Calculated properties

When a 3-atom Mn nanocluster on Ru(0001) with O occupying 25% of the hcp hollows in a (2×2) superstructure (lowest-energy isomer identified, without surface reaction) is calculated with r2SCAN+rVV10 (remark: this method missed its lab check; rests on an intact structure that is metastable against reacting with the surface; the slab's magnetism may be an artefact), the Eb/n relative to isolated adatoms (positive = attractive) is 0.23 eV, the E_(N−1) + E1 − EN (adsorbed clusters and isolated adatom) is 0.34 eV and the cohesive energy per atom of the adsorbed cluster, including its bonding to the surface, vs. free atoms (positive = bound) is 3.46 eV.
When a 4-atom Co cluster on Si(111), with one CH3 on each top Si atom (lowest form found, unreacted with the surface) is calculated with GGA-PBEsol (remark: the same calculation in r2SCAN+rVV10 missed its lab check; may include a change of the surface itself; an atom lies within the surface; the lowest form lies wholly beneath the top layer; a cluster reacted with the surface in this method; its magnetic state differs between methods; the flat form isn't level), the Eb/n relative to isolated adatoms (positive = attractive) is 0.69 eV, the E_(N−1) + E1 − EN (adsorbed clusters and isolated adatom) is 1.33 eV, the formation energy per atom relative to the bulk metal is 0.49 eV, the cohesive energy per atom of the adsorbed cluster, including its bonding to the surface, vs. free atoms (positive = bound) is 5.33 eV and the energy required to break up into separate 2- and 2-atom clusters on the surface is 1.84 eV.
When a 2-atom Ir cluster on Al(111) (lowest form found, including any reaction with the surface) is calculated with GGA-PBEsol (remark: the same calculation in r2SCAN+rVV10 missed its lab check; it reacts with the surface, and a lower structure may well be missing), the Eb/n relative to isolated adatoms (positive = attractive) is 0.14 eV, the formation energy per atom relative to the bulk metal is -1.18 eV and the cohesive energy per atom of the adsorbed cluster, including its bonding to the surface, vs. free atoms (positive = bound) is 9.55 eV.
When a 4-atom Ag cluster on α-cristobalite SiO2(101) with 2.4 OSiMe3 and 2.4 OH per nm² (lowest form found, unreacted with the surface) is calculated with HSE06+D3(BJ)//r2SCAN+rVV10 (remark: the same calculation in r2SCAN+rVV10 missed its lab check; an atom lies within the surface; may include a change of the surface itself), the Eb/n relative to isolated adatoms (positive = attractive) is 0.97 eV.